Computed values

formula  space group  system  theory  remark  most positive stable charge state [e]
Al2SbAs  P-4m2  Ta on Al's site, an ordered alloy  DD-RSH-CAM  a charge may not be stable  2